{"formula": "unsupported 2-cation-layer (010) slab cleaved from ferroelectric o-ZrO₂ (Pca21)", "case": "polar axis ∥ c, double-sided H₂O adsorption at 2 per 27 Å² per face", "xc": "one-shot HSE06 on r2SCAN+rVV10 orbitals and geometries", "remark": "the same calculation in r2SCAN+rVV10 missed its lab check; the bare film is only metastable", "mean H₂O uptake energy per molecule, relative to the adsorbate-free film (negative if downhill) [eV]": -1.358}
{"formula": "a free-standing (112) film of 8 cation layers cut from tetragonal (P42/nmc) Hf0.5Zr0.5O2", "case": "indexed on a 3.6 × 3.6 × 5.2 Å cell, Hf and Zr in alternate planes, with 1 NH3 taken up on each face per 37 Å² cell", "xc": "r2SCAN on r2SCAN+rVV10 geometries", "remark": "not checked against measurements; it may have no barrier to the lower form; rough, as the bare film leaves this phase; only metastable", "mean NH₃ uptake energy per molecule, relative to the adsorbate-free film (negative if downhill) [eV]": -1.195}
{"formula": "unsupported 3-cation-layer (001) slab cleaved from ferroelectric o-HfO₂ (Pca21)", "case": "2 adsorbed H₂O per face in a 26 Å² cell, negative face given 1 H⁺ taken from the positive face, polar direction c", "xc": "r2SCAN on r2SCAN+rVV10 geometries", "remark": "not checked against measurements; the bare film is only metastable", "change in total energy per cell when the adsorbate-free film takes up H₂O (negative if stabilizing) [eV]": -8.701}